{"formula": "TbCsS2", "sg": "P63/mmc", "xc": "r2SCAN meta-GGA", "electron band mass [m_0]": 0.50}
{"formula": "GaSr3Na3Sb4", "sg": "P63mc", "xc": "HSE06 hybrid DFT", "heat of formation [eV atom⁻¹]": -0.85}
{"formula": "Nb4TaB6", "sg": "Cmmm", "xc": "r2SCAN meta-GGA", "heat of formation [eV atom⁻¹]": -0.83}
{"formula": "GaCd2CuTe4", "sg": "I-42m", "xc": "the study of doping limits (r2SCAN, against HSE06's band edges)", "CBM energy minus n-type Fermi-level pinning energy [eV]": 0.37, "p-type doping limit above the VBM [eV]": 0.23, "min(n-type doping limit below CBM, p-type doping limit above VBM) [eV]": 0.23}
{"formula": "Al4Ta2Zr", "sg": "I4/mmm", "case": "(1 0 0) surface plane", "xc": "r2SCAN meta-GGA", "work function φ [eV]": 4.43}
{"formula": "SnHgAs2", "sg": "I-42d", "xc": "r2SCAN+rVV10", "net spin moment [Bohr magnetons per atom]": 0.00}
{"formula": "Y4IrIn", "sg": "F-43m", "xc": "DFT (PBEsol)", "mean atomic volume [Å³/atom]": 25.7}
{"formula": "VCaSi2O6", "sg": "C2/c", "xc": "r2SCANh", "largest atomic magnetic moment [Bohr magnetons]": 2.22, "saturation magnetization [T]": 0.00, "energy change from FM to the most stable non-FM ordering [meV per magnetic atom]": -77}
{"formula": "TlMg8Sb7F40", "sg": "P1", "case": "no spin", "xc": "r2SCAN meta-GGA", "heat of formation [eV atom⁻¹]": -2.98}
{"formula": "P4O3S6", "sg": "P21/m", "case": "(1 1 0) surface plane", "xc": "r2SCAN+rVV10", "surface energy σ [J/m^2]": 0.14}
{"formula": "CuGe2P3", "sg": "Cc", "case": "(100) surface", "xc": "r2SCAN+rVV10", "remark": "may be polar", "surface energy σ [J/m^2]": 1.13}
{"formula": "RuCd8Hg3Se12", "sg": "P1", "xc": "r2SCAN+rVV10", "bulk modulus B [GPa]": 54}
{"formula": "alpha-niobium dioxide", "xc": "r2SCANh", "computed band-gap energy [eV]": 1.38, "experiment": "band gap 0.88 eV"}
{"formula": "Pb3KTe4", "sg": "Cmmm", "xc": "r2SCAN+rVV10", "mass density [g/cm^3]": 6.98, "ΔE vs. competing phases [meV/atom]": 73, "atomization energy per atom [eV atom⁻¹]": 3.08, "electronic density of states at the Fermi level N(EF) [per eV per atom]": 0.71}
{"formula": "α-MnMoO4-type chromium vanadate", "xc": "r2SCAN+U", "shear modulus [GPa]": 63, "Young's modulus of elasticity [GPa]": 168}
{"formula": "B2 RuGa", "sg": "Pm-3m", "xc": "r2SCAN meta-GGA", "bulk modulus B [GPa]": 227}
{"formula": "Sb3Te2", "sg": "P-3m1", "xc": "r2SCAN meta-GGA", "net spin moment [Bohr magnetons per atom]": 0.00}
{"formula": "RuLaGe3", "sg": "I4mm", "xc": "r2SCAN meta-GGA", "net spin moment [Bohr magnetons per atom]": 0.00}
{"formula": "Ni7Co5", "sg": "P4/mmm", "xc": "r2SCAN meta-GGA", "shear modulus [GPa]": 78, "Young's modulus of elasticity [GPa]": 209}
{"formula": "WTaCsO6", "sg": "Imma", "xc": "r2SCAN meta-GGA", "net spin moment [Bohr magnetons per atom]": 0.00}
{"formula": "Lu7Bi8MnO32", "sg": "C2", "xc": "B3LYP", "remark": "with spin-orbit coupling", "ΔE vs. competing phases [meV/atom]": 95}
{"formula": "Ga2MgSiAs4", "sg": "I-42m", "xc": "r2SCAN+rVV10", "heat of formation [eV atom⁻¹]": -0.41}
{"formula": "BaMoP2O8", "sg": "P-1", "xc": "r2SCAN+U", "net spin moment [Bohr magnetons per atom]": 0.00}
{"formula": "Mg2ZnO3", "sg": "P-3m1", "xc": "r2SCAN+rVV10", "mass density [g/cm^3]": 4.79, "ΔE vs. competing phases [meV/atom]": 26, "atomization energy per atom [eV atom⁻¹]": 4.86}